Simulation summary

Formula	Space group	Case	Theory	Remark	Result
orthorhombic NbRhSi	Pnma	-	r2SCAN+SOC	The undoped crystal's own electrons and holes change the coefficient by 10 μV/K or more up to 10²¹ per cm³ at 300 K, up to 10²¹ at 600 K and up to 10²¹ at 900 K, and the second set's often at heavier doping and lower temperature too. Those values hang on the overlap, and on giving electrons and holes the same relaxation time. HSE06 gives these bands no gap	S (undoped, 300 K) 11 μV K⁻¹; S (undoped, 600 K) 10 μV K⁻¹; S (undoped, 900 K) 6 μV K⁻¹
triclinic Pb4Cu(SO4)2(OH)6	P-1	-	r2SCAN meta-GGA	-	NN H–O separation 0.97 Å; NN S–O separation 1.48 Å; NN Cu–O separation 1.94 Å; NN Pb–O separation 2.37 Å
orthorhombic Ag2FeGeSe4	Pmn21	temperature: 300 K	r2SCAN meta-GGA	-	frequency below which phonons contribute 50% of κ_L 22 cm⁻¹; frequency below which phonons contribute 90% of κ_L 78 cm⁻¹
scheelite-type LiBiF4	-	-	r2SCAN meta-GGA	-	average on-site IFC (Li) 67 N/m; average on-site IFC (Bi) 208 N/m; average on-site IFC (F) 78 N/m
tetragonal CuZn2GaTe4	I-42m	-	r2SCAN and r2SCAN+rVV10	-	highest linear electro-optical (Pockels) coefficient 5.08 pm/V; maximum electro-optic figure of merit n³r 147 pm/V; maximum electro-optic figure of merit n³r/ε (ε along the field) 12.7 pm/V
Zr6N	P-31m	-	r2SCAN meta-GGA	-	rms atomic displacement of zirconium per Cartesian direction at 298 K 0.074 Å; rms atomic displacement of nitrogen per Cartesian direction at 298 K 0.074 Å
LaCuTe2	P2/m	at 300 K	r2SCAN+rVV10	-	lattice thermal conductivity along the a axis within a single 100 nm grain 1.1 W/m-K; intragrain lattice thermal conductivity along b for a grain size of 100 nm 2.3 W/m-K; lattice contribution to the thermal conductivity along c within one grain of size 100 nm 1.5 W/m-K
SrGa2O4	P21	-	HSE06 hybrid DFT	-	high-frequency dielectric constant 3.02; n 1.74; birefringence magnitude 0.025; normal-incidence reflectance below the band gap 0.073; α_e 9.74 Å³ per formula unit
triclinic MgS2O7	P-1	p-type carriers	HSE06+SOC	The holes are so heavy that they may hop rather than move in bands, which the calculation assumes	thermopower S with 1e+18 carriers/cm³ at 900 K 802 μV K⁻¹; thermopower S with 1e+19 carriers/cm³ at 900 K 604 μV K⁻¹; thermopower S with 1e+20 carriers/cm³ at 900 K 405 μV K⁻¹; thermopower S with 1e+21 carriers/cm³ at 900 K 204 μV K⁻¹
tetragonal BaCu2O4	I41/a	-	r2SCAN meta-GGA	-	NN Cu–O separation 1.83 Å; NN Ba–O separation 2.69 Å
URuGa	P-62m	-	r2SCAN meta-GGA	-	r.m.s. amplitude of thermal vibration of U along the c-axis at T = 298 K 0.082 Å; square root of the mean-square displacement (MSD) of U along an axis normal to c at 298 K 0.086 Å; r.m.s. amplitude of thermal vibration of Ru along the c-axis at T = 298 K 0.127 Å; square root of the mean-square displacement (MSD) of Ru along an axis normal to c at 298 K 0.105 Å; r.m.s. amplitude of thermal vibration of Ga along the c-axis at T = 298 K 0.084 Å; square root of the mean-square displacement (MSD) of Ga along an axis normal to c at 298 K 0.092 Å
rhombohedral ordered GeTe0.5Se0.5	R3m	p-type carriers	r2SCAN+SOC	The undoped crystal's own electrons and holes change the coefficient by 10 μV/K or more up to 10¹⁸ per cm³ at 300 K, up to 10¹⁹ at 600 K and up to 10²⁰ at 900 K, and the second set's often at heavier doping and lower temperature too. Those values, of which some even have their sign reversed, hang on the gap, and on giving electrons and holes the same relaxation time. r2SCAN usually makes a gap too narrow. HSE06 gives these bands a gap of 0.30 eV	thermopower S with 1e+18 carriers/cm³ at 900 K -85 μV K⁻¹; thermopower S with 1e+19 carriers/cm³ at 900 K -53 μV K⁻¹; thermopower S with 1e+20 carriers/cm³ at 900 K 125 μV K⁻¹; thermopower S with 1e+21 carriers/cm³ at 900 K 65 μV K⁻¹
tetragonal ordered SrTe0.8Se0.2	I4/mmm	temperature: 600 K	r2SCAN+rVV10	-	phonon frequency at 50% of cumulative κ_lat (grain size 100 nm) 59 cm⁻¹; phonon frequency at 90% of cumulative κ_lat (grain size 100 nm) 98 cm⁻¹
orthorhombic ZnInF3	Cmcm	-	r2SCAN+rVV10 and r2SCAN	-	band center of the strongest IR absorption 194 cm⁻¹; infrared intensity I_IR of the strongest IR-active phonon 326 km/mol; total infrared intensity 1404 km/mol; maximum polar-mode LO frequency ω_LO 455 cm⁻¹
hexagonal ZnWN2	P63mc	-	r2SCAN meta-GGA	-	slope of ω(P) for the highest-energy phonon 4.8 cm-1/GPa; Grüneisen parameter of the highest-frequency mode 1.48; lowest Grüneisen parameter among modes from 50 cm-1 upward -3.4; elastic bulk modulus 268 GPa
Sr2HfIrO6	C2/m	-	r2SCAN meta-GGA	-	NN Ir–O separation 1.99 Å; NN Hf–O separation 2.05 Å; NN Sr–O separation 2.56 Å
tetragonal PbZr3O8	I-42m	-	r2SCAN meta-GGA	-	powder d_eff 1.15 pm/V; largest nonlinear optical coefficient d with fundamental and second harmonic polarised in the same direction 1.58 pm/V; Miller's rule coefficient Δ 0.013 pm/V
monoclinic BiTeO4	C2	-	r2SCAN meta-GGA	-	largest longitudinal piezoelectric stress constant 2.97 C/m²; maximum longitudinal piezoelectric strain coefficient 40.0 pC/N; largest piezoelectric shear constant d 94.1 pC/N; abs(d_h) 14.2 pC/N; piezoelectric voltage constant g_33 maximized over crystal orientation 77.0 mV m/N; highest thickness coupling coefficient k_t² 15.7 %
olivine-type LiScSiO4	-	-	r2SCAN meta-GGA	-	rms displacement u_rms of Li along [100] at T = 298 K 0.144 Å; RMS atomic displacement (Li, b axis, 298 K) 0.126 Å; r.m.s. amplitude of thermal vibration of Li along the c-axis at T = 298 K 0.121 Å; rms displacement u_rms of Sc along [100] at T = 298 K 0.063 Å; RMS atomic displacement (Sc, b axis, 298 K) 0.064 Å; r.m.s. amplitude of thermal vibration of Sc along the c-axis at T = 298 K 0.067 Å
trigonal FeSn2(CN)6	P-3	-	r2SCAN+rVV10 and r2SCAN	-	band center of the strongest IR absorption 2090 cm⁻¹; infrared intensity I_IR of the strongest IR-active phonon 6648 km/mol; total infrared intensity 11713 km/mol; maximum polar-mode LO frequency ω_LO 2136 cm⁻¹
rhombohedral SrMn(SO4)2	R-3	-	r2SCAN+U	-	high-frequency edge of the phonon DOS 1197 cm⁻¹; frequency of the highest longitudinal optical (LO) mode at the Γ point 1193 cm⁻¹; average phonon wavenumber 476 cm⁻¹; Debye temperature Θ_D based on the mean phonon frequency ⟨ω⟩ 913 K; largest phonon band gap 343 cm⁻¹; ZPE 88.5 meV/atom
anti-Ruddlesden-Popper Ca4P2O	-	-	r2SCAN+SOC	-	S (undoped, 900 K) -412 μV K⁻¹
rhombohedral CsZr2(AsO4)3	R-3c	-	r2SCAN meta-GGA	-	total (electronic + ionic) dielectric constant 10.4
monoclinic Sr2Mg2Sb3	C2/m	temperature: 600 K	r2SCAN+rVV10	-	lattice thermal conductivity along the a axis within a single 100 nm grain 0.83 W/m-K; intragrain lattice thermal conductivity along b for a grain size of 100 nm 1.1 W/m-K; lattice contribution to the thermal conductivity along c within one grain of size 100 nm 0.91 W/m-K